Calculated properties

According to r²SCAN, La2AuZn4Si3 (P-4m2) has a real part of the dielectric constant at a wavelength of 633 nm of 5.0 and an optical dielectric constant (imaginary part, 633 nm) of 25.

At the r²SCAN level, Zr3Fe3CuGe2 (P-62m) shows a real part of the dielectric constant at a wavelength of 633 nm of 6.3 and an optical dielectric constant (imaginary part, 633 nm) of 20.

At the r²SCAN level, Zn3RhCa2 (R-3m) shows a real part of the dielectric constant at a wavelength of 633 nm of -8.6 and an optical dielectric constant (imaginary part, 633 nm) of 13.

At the r²SCAN level, PtTi6As2 (P-62m) shows a real part of the dielectric constant at a wavelength of 633 nm of -4.0 and an optical dielectric constant (imaginary part, 633 nm) of 25.

At the r²SCAN level, In3IrY3Ge2 (P-62m) shows a real part of the dielectric constant at a wavelength of 633 nm of 10 and an optical dielectric constant (imaginary part, 633 nm) of 23.

At the r²SCAN level, Sc4As2TeSe (P2/m) shows a real part of the dielectric constant at a wavelength of 633 nm of 6.4 and an optical dielectric constant (imaginary part, 633 nm) of 6.7.

At the r²SCAN level, ZnIrMg2 (Cmcm) shows a real part of the dielectric constant at a wavelength of 633 nm of 1.5 and an optical dielectric constant (imaginary part, 633 nm) of 17.

At the r²SCAN level, Ga5Sr3 (Cmcm) shows a real part of the dielectric constant at a wavelength of 633 nm of 6.5 and an optical dielectric constant (imaginary part, 633 nm) of 26.

According to r²SCAN, Sr2Pd3CuSi4 (P-4m2) has a real part of the dielectric constant at a wavelength of 633 nm of -12 and an optical dielectric constant (imaginary part, 633 nm) of 10.

According to r²SCAN, TlGd2 (P63/mmc) has a real part of the dielectric constant at a wavelength of 633 nm of 0.03 and an optical dielectric constant (imaginary part, 633 nm) of 17.

At the r²SCAN level, Zn4AgPd (F-43m) shows a real part of the dielectric constant at a wavelength of 633 nm of -1.7 and an optical dielectric constant (imaginary part, 633 nm) of 19.

According to r²SCAN, BiRuMg (I4/mmm) has a real part of the dielectric constant at a wavelength of 633 nm of 12 and an optical dielectric constant (imaginary part, 633 nm) of 24.

According to r2SCAN+rVV10, Tl3CuTe2Se6 (C2/m) has a real part of the dielectric constant at a wavelength of 633 nm of 0.23 and an optical dielectric constant (imaginary part, 633 nm) of 29.

At the r²SCAN level, cubic PrH2 shows a real part of the dielectric constant at a wavelength of 633 nm of 6.1 and an optical dielectric constant (imaginary part, 633 nm) of 3.1.

According to r²SCAN, AlScY2N (P4/mmm) has a real part of the dielectric constant at a wavelength of 633 nm of 11 and an optical dielectric constant (imaginary part, 633 nm) of 25.

At the r²SCAN level, NiZr2As (P21/m) shows a real part of the dielectric constant at a wavelength of 633 nm of 3.5 and an optical dielectric constant (imaginary part, 633 nm) of 15.

According to r²SCAN, InAuTi4N2 (P-6m2) has a real part of the dielectric constant at a wavelength of 633 nm of 0.41 and an optical dielectric constant (imaginary part, 633 nm) of 20.

According to r²SCAN, CuNi3Ge2 (Imma) has a real part of the dielectric constant at a wavelength of 633 nm of -2.4 and an optical dielectric constant (imaginary part, 633 nm) of 16.

At the r²SCAN level, Bi2PbO6 (P42/mnm) shows a real part of the dielectric constant at a wavelength of 633 nm of 3.1 and an optical dielectric constant (imaginary part, 633 nm) of 2.5.

According to r²SCAN, Sr3Rh4Pb13 (Pm-3n) has a real part of the dielectric constant at a wavelength of 633 nm of -6.7 and an optical dielectric constant (imaginary part, 633 nm) of 23.

According to r²SCAN, PtIr2Sc3 (P4/mmm) has a real part of the dielectric constant at a wavelength of 633 nm of -7.4 and an optical dielectric constant (imaginary part, 633 nm) of 10.

According to r²SCAN, AlZn2Ag5Ca2 (P4/mbm) has a real part of the dielectric constant at a wavelength of 633 nm of -18 and an optical dielectric constant (imaginary part, 633 nm) of 8.2.

According to r²SCAN, LaMg3Zn3 (P63/m) has a real part of the dielectric constant at a wavelength of 633 nm of -18 and an optical dielectric constant (imaginary part, 633 nm) of 25.

At the r2SCAN+rVV10 level, Th5NiSe4 (I4/m) shows a real part of the dielectric constant at a wavelength of 633 nm of -4.9 and an optical dielectric constant (imaginary part, 633 nm) of 9.9.